DFT results

When a (111) MgO/BeO superlattice in the rock-salt structure (2 and 1 cation planes in turn, stress-free, space group Pc, pseudocubic axes a ≤ b ≤ c) is calculated with PBEsol on r2SCAN+rVV10 geometries (remark: not checked against measurements; the rock-salt cell is probably only metastable; the rock-salt cell is far from its ideal form; functionals give different space groups), the site-averaged aa component of the Mg Born effective charge tensor is 1.99 e, the mean Mg BEC along b is 1.99 e, the mean cc component of the Born effective charge tensor of Mg is 2.00 e, the site-averaged aa component of the Be Born effective charge tensor is 1.68 e, the mean Be BEC along b is 1.68 e and the mean cc component of the Born effective charge tensor of Be is 1.90 e.
We ran PBEsol on r2SCAN+rVV10 geometries on Mg-substituted rutile TiO2 (8-f.u. supercell, 1 Mg_Ti, 1 oxygen vacancy) (lowest arrangement found, (110) film at 0% biaxial strain, space group Cm, the ideal rutile cell's axes a ≤ b) (remark: not checked against measurements; for one orientation of the dopants) and found that its site-averaged aa component of the Mg Born effective charge tensor is 2.36 e, its mean Mg BEC along b is 2.36 e, its mean cc component of the Born effective charge tensor of Mg is 2.37 e, its site-averaged aa component of the Ti Born effective charge tensor is 5.50 e, its mean Ti BEC along b is 5.50 e and its mean cc component of the Born effective charge tensor of Ti is 6.42 e.
When a (110) MgO/BeO superlattice in the rock-salt structure (3 and 1 cation planes in turn, stress-free, space group Pm, pseudocubic axes a ≤ b) is calculated with PBEsol on r2SCAN+rVV10 geometries (remark: not checked against measurements), the site-averaged aa component of the Mg Born effective charge tensor is 1.97 e, the mean Mg BEC along b is 1.97 e, the mean cc component of the Born effective charge tensor of Mg is 2.00 e, the site-averaged aa component of the Be Born effective charge tensor is 1.84 e, the mean Be BEC along b is 1.84 e and the mean cc component of the Born effective charge tensor of Be is 1.70 e.
We ran PBEsol on r2SCAN+rVV10 geometries on rock-salt MgO with 1 Be for Mg in 16 formula units (stress-free, space group R3m, pseudocubic axes a ≤ b ≤ c) (remark: not checked against measurements) and found that its site-averaged aa component of the Mg Born effective charge tensor is 1.96 e, its mean Mg BEC along b is 1.96 e, its mean cc component of the Born effective charge tensor of Mg is 1.96 e, its site-averaged aa component of the Be Born effective charge tensor is 2.04 e, its mean Be BEC along b is 2.04 e and its mean cc component of the Born effective charge tensor of Be is 2.04 e.
We ran PBEsol on r2SCAN+rVV10 geometries on Sr-substituted rocksalt MgO (1 Sr_Mg per 16-f.u. cell) (stress-free, space group Im-3m, pseudocubic axes a ≤ b ≤ c) (remark: not checked against measurements) and found that its site-averaged aa component of the Mg Born effective charge tensor is 1.99 e, its mean Mg BEC along b is 1.99 e, its mean cc component of the Born effective charge tensor of Mg is 1.99 e, its site-averaged aa component of the Sr Born effective charge tensor is 2.42 e, its mean Sr BEC along b is 2.42 e and its mean cc component of the Born effective charge tensor of Sr is 2.42 e.
When rock-salt MgO ((111) film at -1% biaxial strain, space group R-3m, pseudocubic axes a ≤ b ≤ c) is calculated with PBEsol on r2SCAN+rVV10 geometries (remark: not checked against measurements), the site-averaged aa component of the Mg Born effective charge tensor is 1.96 e, the mean Mg BEC along b is 1.96 e, the mean cc component of the Born effective charge tensor of Mg is 1.96 e, the site-averaged aa component of the O Born effective charge tensor is -1.96 e, the mean O BEC along b is -1.96 e and the mean cc component of the Born effective charge tensor of O is -1.96 e.
We ran PBEsol on r2SCAN+rVV10 geometries on a (110) MgO/CaO superlattice in the rock-salt structure (2 and 2 cation planes in turn, stress-free, space group Pmmn, pseudocubic axes a ≤ b) (remark: not checked against measurements) and found that its site-averaged aa component of the Mg Born effective charge tensor is 2.07 e, its mean Mg BEC along b is 2.07 e, its mean cc component of the Born effective charge tensor of Mg is 2.05 e, its site-averaged aa component of the Ca Born effective charge tensor is 2.31 e, its mean Ca BEC along b is 2.31 e and its mean cc component of the Born effective charge tensor of Ca is 2.41 e.
When Mg-substituted rutile TiO2 (8-f.u. supercell, 1 Mg_Ti, 1 oxygen vacancy) (lowest arrangement found, (110) film clamped to the lattice of MoO2, space group P1, the ideal rutile cell's axes a ≤ b) is calculated with PBEsol on r2SCAN+rVV10 geometries (remark: not checked against measurements; for one orientation of the dopants), the site-averaged aa component of the Mg Born effective charge tensor is 2.28 e, the mean Mg BEC along b is 2.33 e, the mean cc component of the Born effective charge tensor of Mg is 2.41 e, the site-averaged aa component of the Ti Born effective charge tensor is 4.96 e, the mean Ti BEC along b is 4.94 e and the mean cc component of the Born effective charge tensor of Ti is 6.29 e.